Q: What does HSE06 give for an unsaturated bond on a C atom bonded to three Si atoms, close to the interface of SiO<sub>2</sub> on the polar faces of 4H-SiC, model 4 (distance from interface 2 1.0 Å, within 4H-SiC, (000-1) C-face in contact with SiO<sub>2</sub>) (remark: one site in one model; this method failed its lab check)?
A: The ε(0/-1) − E<sub>VBM</sub>, 4H-SiC is 1.67 eV, the E<sub>C</sub> − E(0/-1) for 4H-SiC is 1.46 eV, the thermodynamic transition level ε(0/-1) relative to the valence band maximum of amorphous SiO<sub>2</sub> is 4.17 eV and the thermodynamic transition level (0/-1), energy below the conduction band minimum of amorphous SiO<sub>2</sub> is 3.30 eV.